Simulation summary

Q: What does PW6B95-D3(BJ)//ωB97X-D3(BJ) give for the reactant-side complex (gas-phase protolysis, AlH(CH3)2 + CH3OH → Al(CH3O)(CH3)2 + H2) (2S+1 = 1) (remark: not checked against measurements)?
A: The relative enthalpy ΔH at 298 K (isolated reactants taken as zero) is -80.3 kJ/mol.